Simulation summary

Task: estimate the r²SCAN result for TiV3O6 (R3).
Answer: calculated band gap 0.00 eV